Simulation summary

La2ZnPdO6 [R-3, rhombohedral]; DFT (PBEsol); theoretical direct band gap: 1.485 eV